## amorphous InGaZnO₄ generated with a cooling rate of 3 K/ps, O atom (bonded to 2 Ga and 1 Zn; 3.96 Å from the defect) at an O vacancy holding one H (charge -1; as H on metal; the missing O was bonded to 2 In and 1 Ga; nearest metals Ga at 1.5 Å, In at 1.8 Å, In at 2.3 Å, Zn at 3.1 Å and Zn at 3.2 Å)
DFT (r2SCAN) results
remark: not checked against measurements; a learned potential made the glass; it may ionize in a larger cell; metals trap two of the electrons, and in HSE06 such forms are almost never as stable as charge +1; without the cell's charged background, about 0.2 eV higher per unit of positive charge; with the core hole its sign may differ
initial-state ΔBE(O 1s) vs. the O mean in the defect-free film: 0.28 eV
O 1s binding energy shift without final-state effects, relative to the same atom in the absence of the defect: 0.05 eV